Simulation summary

With r2SCAN ΔSCF on r2SCAN+rVV10 geometries, we obtain for a surface Ni atom (bonded to 6 Al and 4 Ni, and to Cl of the adsorbate; 0.1 Å below the adsorbate-free surface's top heavy atom) beside reacted GaCl3 (split into Cl2Ga (on Al and Ni) and Cl (on Al and Ni)) on bare, unpassivated (110) NiAl (coverage 1.08 per nm²) (remark: its lab check passed, but had no case like this; other products may be lower) a binding energy of the Ni 2p3/2 photoemission line (zero at the Fermi level, calibrated using one measured line) of 852.42 eV, a Ni 2p3/2 CLS relative to the substrate component of -0.45 eV, a Ni 2p3/2 XPS shift due to initial-state effects, measured from the substrate's own peak of -0.45 eV and a final-state relaxation term in BE(Ni 2p3/2) − BE(substrate Ni 2p3/2) of 0.00 eV.
Calculations on a surface Ni atom (bonded to 4 Si, and to Cl of the adsorbate; 0.2 Å above the adsorbate-free surface's top heavy atom) beside reacted AlMe2Cl (split into CH3AlCl (on Ni and Si) and CH3 (on Si)) on pristine NiSi(010) in the Pnma setting with b as the smallest lattice parameter (coverage 0.89 per nm²) with RPBE ΔSCF on r2SCAN+rVV10 geometries (remark: its lab check passed, but had no case like this; the thin slab distorts; the surface is metastable, as it has a lower form; its calibration, in a metal, may not carry over; other products may be lower) yield a binding energy of the Ni 2p3/2 photoemission line (zero at the Fermi level, calibrated using one measured line) of 852.77 eV.